First-principles data

## cyclo[C(CH2CH2)CHCHCHCH]* on Ir(100)
optB88-vdW//rev-vdW-DF2 results
remark: the same calculation in rev-vdW-DF2 missed its lab check
reaction energy of formation from gaseous CH4 and gaseous H2: 4.19 eV